r2SCAN gives Mg5Ag4Bi (P4/mmm) a plasma frequency of 6.40 eV, a square root of the mean-square Fermi velocity of 10.5 ×10⁵ m/s, a ρλ of 13.5 ×10⁻¹⁶ Ω m², an ω$_p$,min of 5.35 eV, a largest principal plasma frequency of 6.87 eV and a figure of merit ρλ along the optimal transport axis of 11.9 ×10⁻¹⁶ Ω m².
r2SCAN gives Al$_3$Zn$_8$Ag$_2$ (P2/m) an Ag 4d orbital occupancy per atom of 9.8, an occupied Ag 4d band centre relative to E$_F$ of -5.80 eV, a Zn 3d orbital occupancy per atom of 10, an occupied Zn 3d band centre relative to E$_F$ of -7.92 eV, an Al 3p orbital occupancy per atom of 3.0 and an occupied Al 3p band centre relative to E$_F$ of -4.18 eV.
r²SCAN shifted to the HSE06 gap gives M-type holmium orthotantalate a principal refractive index at 589 nm (54° from a) of 2.04, an index of refraction for b-polarized light (589 nm) of 2.04 and an index of refraction at 589 nm for light polarized 13° from the c-axis of 2.14.
r2SCAN predicts that LiY3Si2O8F2 (C2/c) has a hole effective mass along the c axis of 3.1 m0, an effective hole mass m$_h$ along the reciprocal axis a* of 6.8 m0 and an effective mass of holes in the b direction of 28 m0.
r²SCAN+rVV10 gives HgTlBr$_2$F (P2$_1$/m) a volume per atom of 28.1 Å^3/atom.
r²SCAN+U predicts that RbSrCrF6 (Imma) has an E$_{VBM}$ − E$_{VBM}$(opposite spin) of 1.87 eV and a fully spin-polarised energy range at the bottom of the conduction band of 1.31 eV.
r2SCAN predicts that ordered Hf$_2$FeAs$_{0.5}$P$_{0.5}$ (Pm) has a Fe–P nearest-neighbor distance of 2.34 Å, a Fe–As nearest-neighbor distance of 2.41 Å and a Hf–Fe nearest-neighbor distance of 2.62 Å.
r2SCAN gives Ba4Pd3Ga (Pmm2) a ⟨ε$_2$^inter⟩ (800–2500 nm) of 22.